DFT results

Ge, substitutional Ir (Ir$_{Ge}$), lowest-energy structure taken separately for each charge
functional: DD-r2SCAN
relaxation volume (charge +1, Fermi level at the valence band top): -2.8 Å³
relaxation volume (charge +1, Fermi level at the conduction band bottom): 5.0 Å³
slope of the formation energy with tensile biaxial strain in the (001) plane (charge +1, Fermi level at the valence band top): 17 meV/%
slope of the formation energy with tensile strain under uniaxial stress along [110] (charge +1, Fermi level at the valence band top): 8 meV/%

alpha-Al$_{2}$O$_{3}$ (space group R$\bar{3}$c), Cu interstitial next to a C atom occupying an O lattice site (Cu$_{i}$–C$_{O}$), lowest-energy structure taken separately for each charge
functional: DD-r2SCAN
remark: not checked against measurements
relaxation volume (charge 0): 15.5 Å³